Gd4Te7 (space group P-4m2, #115) | r²SCAN+rVV10 | density: 7.51 g/cm^3 | decomposition energy ΔEd (compound minus competing phases): 22 meV per atom | E_coh per atom: 4.64 eV atom⁻¹ | total DOS at the Fermi energy: 0.13 per eV per atom
NbW4(01-18) (space group R-3m, #166) | r²SCAN | surface energy σ: 3.52 J/m2
IrAl5 (space group I4/mcm, #140), wavelength: 633, thickness: 10 | r²SCAN | smallest eigenvalue of the plasma frequency tensor: 2.46 eV | median-to-maximum ratio of the plasma frequencies along the three principal axes: 1 | reflectance (633 nm): 52 % | plasmonic FOM (−Re ε/Im ε) at 633 nm: 0.00 | L* colour parameter: 78 | CIE a*: 0.00
Cu(IO3)2 (space group P2_1, #4) | HSE06 | HSE06 maximum zone-center phonon frequency without the non-analytical term correction: 841 cm^-1 | HSE06-calculated scattering efficiency S of the strongest Raman band above 50 cm⁻¹: 311.0 10⁻⁹ per cm and steradian | total Raman dS/dΩ (HSE06, non-LO modes with ω > 50 cm⁻¹): 2028.7 10⁻⁹ per cm and steradian | fraction of the total integrated Raman intensity in the strongest peak (HSE06): 15 % | frequency of the highest-intensity Raman-active mode at the HSE06 level: 806 cm^-1
ZrSnTe4 (space group Cmc2_1, #36) | optB86b-vdW | density: 6.32 g/cm^3 | decomposition energy ΔEd (compound minus competing phases): 35 meV per atom
Ba7W4O19 (space group C2/m, #12) | HSE06 | E_form: -2.73 eV atom⁻¹
monoclinic GdNbO4 | r²SCAN | density: 6.85 g/cm^3 | decomposition energy ΔEd (compound minus competing phases): -113 meV per atom | E_coh per atom: 7.05 eV atom⁻¹
FeB4 (space group Pnnm, #58) | r²SCAN, with independent particles | extinction coefficient κ of the film at a wavelength of 365 nm: 1.77 | film n at 365 nm: 3.30
AgPS (space group Pnma), gap: HSE06, wavelength: 589, thickness: 500 | r²SCAN with independent particles and HSE06's gap, at long wavelengths | independent-particle refractive index in the long-wavelength limit: 2.891 | independent-particle birefringence Δn in the long-wavelength limit: 0.141
CaBiTaO5 (space group Pbca, #61) | r²SCANh, of the electrons alone, at long wavelengths | birefringence δ: 0.013 | index of refraction (n): 2.056
Li4ZnGa (space group Cmcm, #63) | r²SCAN | density: 3.01 g/cm^3 | decomposition energy ΔEd (compound minus competing phases): 18 meV per atom | E_coh per atom: 1.98 eV atom⁻¹ | total DOS at the Fermi energy: 0.31 per eV per atom
ZnBe3Se4 (space group P-43m) | r²SCAN | E_form: -0.89 eV atom⁻¹
In2AlN3 (space group Cmc2_1, #36), temperature: 300, mass of: In, mass: 60.0 | Boltzmann equation in r²SCAN+rVV10, with In's mass set to 60 | average lattice thermal conductivity at 300 K (BTE, r2SCAN) with the atomic mass of one element changed: 62.80 W m⁻¹ K⁻¹ | lattice thermal conductivity along the most conductive direction at 300 K (BTE, r2SCAN, atomic mass of one element changed): 65.87 W m⁻¹ K⁻¹ | smallest principal component of the lattice thermal conductivity tensor at 300 K from the Boltzmann transport equation with r²SCAN and a modified mass for one element: 57.44 W m⁻¹ K⁻¹ | κ_lat anisotropy ratio (max/min) at 300 K from the r2SCAN phonon BTE with mass substitution on a single element: 1.15 | direction-averaged κL at 300 K without isotope scattering (r2SCAN phonon BTE, modified atomic mass for one element): 62.99 W m⁻¹ K⁻¹ | mean relative phonon linewidth at 300 K (BTE, r2SCAN, one element's mass changed): 0.38 %
Cu2ZnSiTe2Se2 (space group C2, #5) | HSE06 | calculated smallest valence-to-conduction band separation at the same k-point: 1.46 eV
Cu2ZnGeTe2S2 (space group P1, #1) | HSE06 | calculated energy band gap: 1.15 eV
V5Ru2Os (space group I4/mmm), (213) surface | r²SCAN+rVV10 | surface energy σ: 3.66 J/m2
In3GaO6 (space group R-3) | r²SCAN+rVV10 | B0: 182 GPa
Cu2GeTe2S (space group Cc) | r²SCAN+rVV10 | net magnetic moment μ: 0.00 μ_B/atom
Y2CuGe3 (space group Fmmm, #69) | r²SCAN | minimum over directions of the phonon-limited resistivity ρ at 300 K (r2SCAN, with SOC correction if any): 41.04 μΩ-cm | phonon-limited resistivity–density product at 300 K: 328.5 μΩ cm g/cm³
Er3RuC4 (space group Immm), (110) surface | r²SCAN | surface energy σ: 1.55 J/m2
NaInS2 (space group R-3m, #166) | HSE06 | calculated smallest valence-to-conduction band separation at the same k-point: 3.03 eV | calculated band gap with SOC: 2.80 eV [experiment: band gap = 2.3 eV]
MgAl2GeN4 (space group Pmn2_1, #31), temperature: 300 | Boltzmann equation in PBEsol | mean κL at 300 K (BTE, PBEsol): 78.91 W m⁻¹ K⁻¹ | smallest eigenvalue of κ_lat (PBEsol, phonon BTE, T = 300 K): 74.39 W m⁻¹ K⁻¹ | lattice thermal conductivity anisotropy κ_max/κ_min at 300 K (PBEsol, BTE): 1.09 | PBEsol-BTE average phonon linewidth normalized by frequency at 300 K: 0.32 % | relative contribution of phonon coherences to the lattice thermal conductivity at 300 K (BTE, PBEsol): 0.23 %
Mg3NiO4 (space group Pm-3m, #221), temperature: 300 | GGA-PBEsol | four-phonon scattering fraction for heat-carrying phonons at 300 K (BTE, PBEsol): 9.2 % | MFP above which phonons contribute half of κL at 300 K from the Boltzmann transport equation with PBEsol: 147.9 nm
CuZn2AlTe4 (space group I-42m, #121) | Boltzmann equation in the hybrid HSE06 | off-diagonal share of the lattice thermal conductivity at 300 K in an HSE06 BTE calculation: 0.89 % | ratio of the largest to the smallest principal lattice thermal conductivity at 300 K calculated with the HSE06 hybrid functional: 1 | κL along the lowest-κL direction (HSE06, 300 K): 9.94 W m⁻¹ K⁻¹ | mean relative phonon linewidth at 300 K (HSE06): 1.1 % | direction-averaged lattice thermal conductivity κ_lat at 300 K from the HSE06 phonon BTE: 9.97 W m⁻¹ K⁻¹